{"compound": "wurtzite AlN", "system": "neutral Al self-interstitial, 36-site supercell", "method": "PBE", "remark": "doubtful: the moment doesn't fit the electron count, so bands are partly filled on this k-mesh", "net spin moment of the cell [μB]": 0.715, "largest spin moment on one atom [μB]": 0.043}